When a neutral Pd vacancy defect in Pt$_2$PdZn$_4$ in #139 (28-atom cell, from the pure elements) is calculated with PET-OMAD-S (machine-learned potential), the energy of formation is 1.00 eV. When Ca$_2$Ag$_3$Au$_5$P$_4$ in #6 is calculated with DFT-HSE06 (remark: doubtful: it includes the strain energy of another functional's geometry), the formation energy referenced to the P42/mnm phases of CaAg$_4$P$_2$ and CaAu$_4$P$_2$ is -21.42 meV/atom.